DFT results

Cu2NiGeO4 in C2/m | DFT-HSE06 | V/N 11 Å^3/atom